First-principles data

compound & system & method & remark & result \\
\hline
the reaction Ir(MeCp)(chd)* → Ir(cyclo[C(CH2)CHCHCHCH])(chd)* + H* on Ir(100) & chd: 1,3-cyclohexadiene & RPBE//rev-vdW-DF2 & - & ETS − E(gas-phase reactant) -1.01 eV \\
reaction Ru(acac)2(CO)2* → Ru(acac)(CO)2* + acac* on Ru(0001) precovered with 12.6 Si per nm² & 1.59 nm² cell, acac: acetylacetonate & rev-vdW-DF2 & this method missed its lab check on clean surfaces' barriers; the layer has a lower arrangement that the search missed; the search may have missed a lower arrangement of the layer; the path may rise further; only an estimate, as no saddle converged & ETS − E(gas-phase reactant) -0.27 eV \\
H loss from SiHCl3* to give SiCl3* and H* on the Si-terminated (112) facet of tetragonal-phase MoSi2 already carrying 5.6 I adatoms per nm² & 1.24 nm² cell & optB88-vdW//rev-vdW-DF2 & the same calculation in rev-vdW-DF2 missed its lab check on clean surfaces' barriers; the barrier may be too high, as the path starts above the reactants' lowest state; the surface itself rearranges; the layer rearranges into a higher form than its reference, and a lower one may exist; the search may have missed a lower arrangement of the layer & ETS − E(gas-phase reactant) 1.80 eV; ETS(covered) − ETS(clean), both relative to the gas phase 1.75 eV \\
acac-release step BH2OC(CH3)(CHC(CH3)(O))* ⟶ acac* + BH2* at the Rh(100) surface & acac: acetylacetonate & RPBE//rev-vdW-DF2 & further bonds break past the saddle & ETS − E(gas-phase reactant) 0.62 eV \\
the reaction Ru(Me-amd)2(CO)2* → Ru(CH3NC(CH3)NCH2)(Me-amd)(CO)2* + H* on Al-terminated RuAl(100) precovered with 1.9 Me-amd per nm² & 1.61 nm² cell, Me-amd: N,N'-dimethylacetamidinate & optB88-vdW//rev-vdW-DF2 & the same calculation in rev-vdW-DF2 missed its lab check on clean surfaces' barriers; any barrier to entering the layer is left out & ETS − E(gas-phase reactant) -0.94 eV \\
SiH3CH3* dissociation to CH3* and SiH3* on the Si-terminated CoSi2(111) surface at a precoverage of 5.4 Co nm⁻² & 1.12 nm² cell & rev-vdW-DF2 & this method missed its lab check on clean surfaces' barriers; only an estimate, as no saddle converged & ETS − E(gas-phase reactant) -1.18 eV \\
splitting of surface-bound Al(CH3)2Cl into surface-bound Al(CH3)2 and Cl on the Al/Ir-terminated (110) face of IrAl already carrying 3.9 adsorbed aluminum atoms per square nanometer & 1.02 nm² cell & r2SCAN+rVV10//rev-vdW-DF2 & the same calculation in rev-vdW-DF2 missed its lab check on clean surfaces' barriers & ETS − E(gas-phase reactant) -1.56 eV \\
the reaction NbF5* → NbF4* + F* on Si-terminated NbSi2(10-12) precovered with 13.7 Si per nm² & 1.53 nm² cell & optB88-vdW//rev-vdW-DF2 & the same calculation in rev-vdW-DF2 missed its lab check on clean surfaces' barriers; the layer has a lower arrangement that the search missed & ETS − E(gas-phase reactant) -0.94 eV; ETS(covered) − ETS(clean), both relative to the gas phase -0.17 eV \\
reaction Al(CH3)3* → Al(CH3)2* + CH3* on Al-terminated γ-TiAl(110) precovered with 8.8 Cl per nm² & 1.37 nm² cell & optB88-vdW//rev-vdW-DF2 & the same calculation in rev-vdW-DF2 missed its lab check on clean surfaces' barriers; the layer has a lower arrangement that the search missed; the surface itself rearranges; counts from the reactant's rearranged layer; the search may have missed a lower arrangement of the layer; may include a further rebuilding of the surface; the layer is metastable; any barrier to entering the layer is left out & ETS − E(gas-phase reactant) -0.44 eV \\
Mo((CH3)3CN)2Cl2* -> Mo(CH3C(CH2)(CH3)N)((CH3)3CN)Cl2* + H* on Mo(110) with 11.4×10¹⁴ O cm⁻² preadsorbed & 1.75 nm² cell & RPBE//rev-vdW-DF2 & the layer has a lower arrangement that the search missed; the barrier may be too high, as the path starts above the reactants' lowest state; the layer rearranges into a higher form than its reference, and a lower one may exist & ETS − E(gas-phase reactant) 4.02 eV; ETS(covered) − ETS(clean), both relative to the gas phase 5.48 eV \\
SiH3CH3* → SiH2CH3* + H* on Si-terminated C54-TiSi2(111) with preadsorbed C6H6 at 1.7 nm⁻² & 1.82 nm² cell & optB88-vdW//rev-vdW-DF2 & the same calculation in rev-vdW-DF2 missed its lab check on clean surfaces' barriers; any barrier to entering the layer is left out & ETS − E(gas-phase reactant) -0.42 eV \\
decomposition of surface-bound Si3H8 to surface-bound SiH3SiH2SiH2 and H on Si-terminated IrSi(011) (b < a < c) bearing an Cl precoverage of 8.9 per nm² & 1.57 nm² cell & optB88-vdW//rev-vdW-DF2 & the same calculation in rev-vdW-DF2 missed its lab check on clean surfaces' barriers; the saddle has no imaginary mode on a rigid slab; any barrier to entering the layer is left out; DFT didn't follow the whole path & ETS − E(gas-phase reactant) -0.17 eV \\
SiH3N(CH3)2* → SiH2N(CH3)2* + H* step on Co/Si-terminated CoSi(100) carrying 2.6 preadsorbed acetylacetonate (acac) ligands per nm² & 1.56 nm² cell, acac: acetylacetonate & r2SCAN+rVV10//rev-vdW-DF2 & the same calculation in rev-vdW-DF2 missed its lab check on clean surfaces' barriers; the energy of spin polarization is rev-vdW-DF2's; any barrier to entering the layer is left out; the slab's lower magnetic state isn't used; the top lies below the separated reactants or products & ETS − E(gas-phase reactant) -0.47 eV \\
the reaction SiH2I2* → SiH2I* + I* on Si-terminated TaSi2(10-12) precovered with 3.9 N(CH3)2 per nm² & 1.53 nm² cell & r2SCAN+rVV10//rev-vdW-DF2 & the same calculation in rev-vdW-DF2 missed its lab check on clean surfaces' barriers; the layer rearranges into a higher form than its reference, and a lower one may exist; any barrier to entering the layer is left out; only an estimate, as no saddle converged & ETS − E(gas-phase reactant) 0.35 eV \\
Al(C2H5)3* → Al(C2H5)2* + C2H5* over Al3Sc(111) terminated by Al and Sc, N(CH3)2 precoverage 3.4 nm⁻² & 1.16 nm² cell & r2SCAN+rVV10//rev-vdW-DF2 & the same calculation in rev-vdW-DF2 missed its lab check on clean surfaces' barriers; the layer rearranges into a higher form than its reference, and a lower one may exist; any barrier to entering the layer is left out & ETS − E(gas-phase reactant) 0.07 eV \\
Ni(CH2CHCH2)2* dissociation to Ni(CH2CHCH2)* and CH2CHCH2* on the Si-terminated NiSi2(111) surface at a precoverage of 5.2 I nm⁻² & 1.15 nm² cell & RPBE//rev-vdW-DF2 & - & ETS − E(gas-phase reactant) 0.67 eV; ETS(covered) − ETS(clean), both relative to the gas phase 2.11 eV \\